Computed values

formula & space group & system & method & work function [eV] & experiment \\
\hline
Heusler Ni$_{2}$MnSb(110) & - & - & GGA-PBEsol & 4.51 & - \\
Sm-type elemental lithium(10$\bar{1}$4) & - & - & r2SCAN+rVV10 & 3.19 & Li (Im-3m): work function = 2.93 eV (polycrystal, field emission) \\
iron boride Fe$_{5}$B$_{2}$ & C2/c & (111)-oriented surface & r²SCAN & 4.01 & - \\
Ba3CaGa3 & P63/mmc & (10-10) surface & r²SCAN & 2.08 & - \\
D019 MoIr$_{3}$(10$\bar{1}$3) & - & - & r²SCAN & 4.89 & - \\
intermetallic Zr$_{2}$Ga(111) & I4/mcm & - & r²SCAN & 3.80 & - \\
lithium niobium oxide LiNb$_{2}$O$_{5}$ & Cmcm & (100)-oriented surface & r²SCAN & 3.73 & - \\
calcium cobalt silicide CaCoSi$_{2}$ & Cmcm & (100)-oriented surface, spin polarization neglected & r²SCAN & 3.89 & - \\
intermetallic Ca$_{4}$Bi$_{3}$(100) & I$\bar{4}$3d & - & r²SCAN & 3.29 & - \\
intermetallic SrPtIn(100) & Pnma & - & r²SCAN & 2.45 & - \\
intermetallic YRh$_{3}$(10$\bar{1}$0) & P6$_{3}$/mmc & - & r²SCAN & 3.66 & - \\
intermetallic CaCu$_{4}$In(110) & F$\bar{4}$3m & - & GGA-PBEsol & 3.77 & - \\
rock-salt ScSb & Fm-3m & (100) surface & r²SCAN & 4.28 & - \\
zirconium titanium carbide ZrTiC & C2/m & (201)-oriented surface & r²SCAN & 3.63 & - \\
titanium nitride Ti$_{3}$N & R$\bar{3}$c & (11$\bar{2}$3)-oriented surface & r²SCAN & 4.04 & - \\
Sc3As2Se & Immm & (010) surface & r²SCAN & 3.40 & - \\
scandium nitride Sc$_{2}$N & R$\bar{3}$m & (10$\bar{1}$4)-oriented surface & r²SCAN & 2.69 & - \\
intermetallic Ti$_{6}$MoCo$_{5}$(011) & Immm & - & r²SCAN & 3.49 & - \\
tantalum molybdenum carbide Ta$_{2}$Mo$_{2}$C$_{3}$ & R$\bar{3}$m & (10$\bar{1}$7)-oriented surface & r²SCAN & 3.87 & - \\
intermetallic Ti$_{2}$ReHg(111) & Fm$\bar{3}$m & - & r2SCAN+rVV10 & 3.97 & - \\
rubidium scandium telluride RbSc$_{3}$Te$_{4}$ & P6$_{3}$/mmc & (0001)-oriented surface & r2SCAN+rVV10 & 1.97 & - \\
palladium telluride Pd$_{13}$Te$_{2}$ & C2/m & (40$\bar{1}$)-oriented surface & r²SCAN & 4.95 & - \\
intermetallic Ti$_{4}$V$_{3}$(11$\bar{2}$) & P2$_{1}$/m & - & r²SCAN & 3.86 & - \\
Ba3LaO4 & C2/m & (100) surface & r²SCAN & 2.72 & - \\